{"formula": "reduced-density amorphous InGaZnO4 (ρ = 5.53 g cm⁻³)", "case": "O vacancy (charge +1; the missing O was bonded to 2 In and 1 Ga; nearest metals In at 1.9 Å, In at 2.2 Å, Ga at 2.9 Å, Ga at 3.2 Å and Zn at 3.2 Å)", "xc": "LAK on r2SCAN geometries", "remark": "not checked against measurements; a learned potential made the glass; this form is never the stable one in HSE06", "standard deviation σ of the entire In, Ga and H hyperfine pattern in ESR [mT]": 300.7, "standard deviation of the full EPR spectrum due to In, Ga and H hyperfine splittings excluding the largest-contributing nucleus [mT]": 160.8, "spin delocalization (participation ratio, fraction of the ~170-atom cell)": 0.050}